We ran DFT (r2SCAN) on PbPu(BO3)2 (space group R-3) and found that its magnetization M is 0.4 μB/atom.